| formula | space group | case | functional | remark | calculated E_gap [eV] | experiment |
|---|---|---|---|---|---|---|
| trigonal GaInAl2O6 | #164 | - | HSE06 hybrid DFT | - | 4.4 | - |
| rhombohedral CoNiSi2Bi2 | #160 | - | DFT (PBEsol) | - | 0.0 | - |
| cubic antiperovskite Sr3SnO | - | - | PBE+D2 | - | 0.0 | - |
| rhombohedral SrCaO2 | #166 | at 4 GPa | AM05 | - | 3.3 | - |
| monoclinic MgZnGe2O4 | #8 | - | r2SCAN meta-GGA | - | 1.4 | - |
| tetragonal TaCrN2 | #123 | +3% biaxial strain in the (001) plane | HSE06 hybrid DFT | - | 0.0 | - |
| rutile (TiO2) | - | +1% biaxial strain in the (001) plane, other dimensions held | DFT (PBEsol) | - | 1.9 | unstrained TiO2 (rutile, P42/mnm): band gap = 3.02 eV (indirect) |
| hexagonal GaNbC2 | #186 | +1.5% biaxial strain in the (11-20) plane | DFT (PBEsol) | - | 0.3 | - |
| RuCoNi2Si8 | R3m | +2.25% shear strain between [1-100] and [0001] | r2SCAN meta-GGA | - | 0.0 | - |
| orthorhombic Pb2TiZrO6 | #38 | - | DFT (PBEsol) | - | 2.2 | - |
| hexagonal ZnS | #194 | - | revTPSS | - | 0.6 | ZnS (sphalerite, F-43m): band gap = 3.6 eV |
| orthorhombic HfSi2N4 | #74 | on the lattice of GeSi2N4 | PBE0@PBE | - | 2.4 | - |
| tetragonal CaGe2 | #139 | - | DFT-LDA | - | 0.0 | - |
| MoWTe4 | P-6m2 | - | optB86b-vdW | - | 0.7 | - |
| SiTa | I-4m2 | - | vdW-DF-cx | - | 0.0 | - |
| rhombohedral Sn3Ge3P8 | #146 | - | revPBE+D3(BJ) | - | 0.0 | - |
| tetragonal Ag2PbSnTe4 | #82 | +1.6% biaxial strain in the (001) plane | DFT (PBE) | doubtful: so small a gap may close between the k-points | 0.0 | - |
| monoclinic PtPdNi2Si4 | #6 | -0.8% biaxial strain in the (001) plane | DFT (PBEsol) | - | 0.0 | - |
| MgCdZn2O4 | Amm2 | -2.4% biaxial strain in the (001) plane | HSE06@PBE | - | 2.2 | - |
| PbCaZr2O6 | R3m | - | DFT (PBE) | - | 3.7 | - |
| trigonal Ga2AlAs2Sb | #156 | +0.5% uniaxial strain along [11-20] | r2SCAN meta-GGA | - | 0.2 | - |
| rhombohedral CuFeC2O6 | #148 | -2.25% biaxial strain in the (0001) plane | r2SCAN meta-GGA | doubtful: so small a gap may close between the k-points | 0.1 | - |
| α-Ga2O3 | #167 | - | HSE06@PBE | - | 4.4 | band gap = 5.1 eV (α, corundum) |
| monoclinic SnGe5N8 | #6 | -2.4% biaxial strain in the (001) plane | HSEsol | - | 3.1 | - |